Computed values

BaAg₂Sn₂ in I4/mmm, no. 139, biaxial ε∥ = +0.75%, (100) plane | DFT (PBEsol) | calculated bandgap: 0.00 eV
Ti₄IrAu in P4/mmm, no. 123 | MS0 | calculated bandgap: 0.00 eV
InP, uniaxial ε_[110] = +2.4%, ε⊥ = 0 | HSE06 hybrid DFT | calculated bandgap: 1.16 eV [measured: unstrained InP (zincblende, F-43m): band gap 1.34 eV (300 K, direct)]
Bi₂GeS in I-42d, no. 122 | r2SCAN meta-GGA | calculated bandgap: 0.00 eV